When fcc copper (111) on foordite tin niobate (001) is calculated with r2SCAN+rVV10 (remark: this method failed a lab check: work of separation), the work of separation is 0.913 J/m². When lead (001) in contact with strontium hafnate (001) (orthorhombic perovskite type) is calculated with r2SCAN+rVV10 (remark: this method failed a lab check: a work of adhesion's change between two substrates), the work of separation is 0.520 J/m², the work of adhesion (at most twice the metal's surface energy) is 0.524 J/m² and the contact angle is 82.9 degrees. We ran r2SCAN+rVV10 on cubic cesium lead chloride (100) on tetragonal copper indium sulfide (110), coincidence cell 2 and found that its work of separation is 0.488 J/m², its shortest distance across is 2.45 Å and its interface dipole is -0.974 eV. We ran r2SCAN+rVV10 on tetragonal molybdenum disilicide (101) on tetragonal lanthanum oxytelluride (101) (remark: this method failed a lab check: work of separation) and found that its work of separation is 0.623 J/m². We ran r2SCAN+rVV10 on P42/mnm MnF2(100) on Pm-3m BaSnO3(110) and found that its work of separation is 1.80 J/m², its shortest distance across is 1.97 Å and its interface dipole is 0.546 eV. When bcc lithium (111) on hexagonal palladium silicide (0001), coincidence cell 2 is calculated with r2SCAN+rVV10, the work of separation is 2.34 J/m², the shortest distance across is 2.48 Å and the contact potential is -1.56 eV. When Pm-3m YMg(100) on Fm-3m BaO(100) is calculated with r2SCAN+rVV10 (remark: this method failed a lab check: work of separation), the work of separation is 1.73 J/m². When trigonal BaMg2P2 (0001) on cubic indium phosphide (111)A, coincidence cell 3 is calculated with r2SCAN+rVV10, the work of separation is 1.34 J/m², the shortest distance across is 2.58 Å and the interface dipole is -0.819 eV. We ran r2SCAN+rVV10 on tetragonal InGaSb2 (100) [zincblende (110)] on orthorhombic yttrium borate (100) and found that its work of separation is 0.842 J/m², its shortest distance across is 2.24 Å and its interface dipole is 1.46 eV. When Ibam Ba2ZnSb2(010) on I4/mmm Ba2HfS4(001) is calculated with r2SCAN+rVV10, the work of separation is 0.868 J/m², the shortest distance across is 3.06 Å and the interface dipole is -0.0575 eV. When trigonal BaMg2P2 (0001) on tetragonal Ca4As2O (001), coincidence cell 2 is calculated with r2SCAN+rVV10, the work of separation is 0.861 J/m², the shortest distance across is 2.69 Å and the interface dipole is 0.502 eV. We ran r2SCAN+rVV10 on P-62m Pd2Si(0001) on P63mc GaN(0001)A (remark: this method failed a lab check: work of separation) and found that its work of separation is 3.20 J/m². When hexagonal zirconium (10-11) on fcc lead (111) is calculated with r2SCAN+rVV10, the work of separation is 2.30 J/m², the shortest distance across is 3.08 Å and the contact potential is 0.311 eV. We ran r2SCAN+rVV10 on titanium (0001) in contact with dititanium nitride (110) (anti-rutile type) and found that its work of separation is 4.40 J/m², its work of adhesion (at most twice the metal's surface energy) is 4.40 J/m², its contact angle is 33.8 degrees and its spacing is 1.52 Å. When tetragonal XeIF7 (112) on cubic lithium chloride (100), coincidence cell 2 is calculated with r2SCAN+rVV10, the work of separation is 0.289 J/m², the shortest distance across is 2.10 Å and the interface dipole is -0.180 eV. We ran r2SCAN+rVV10 on cubic thorium mononitride (111) on cubic gallium nitride (110) (remark: this method failed a lab check: work of separation) and found that its work of separation is 3.22 J/m².